Compound, System, Method, Shortest bond from adsorbate N to surface Y [Å], Shortest bond from adsorbate H to surface Y [Å], Shortest bond from adsorbate Si to surface O [Å], Largest change in Si-H bond length on adsorption [Å], Largest change in Si-N bond length on adsorption [Å], Largest change in C-N bond length on adsorption [Å]
SiH₃(NiPr₂) on a fluorinated bixbyite Y₂O₃(111) slab with 3.1 F in bridging sites per nm², "adsorbed as the whole molecule, 0.52 per square nanometre", r2SCAN+rVV10, 2.91, 2.24, 1.71, 0.125, 0.071, 0.029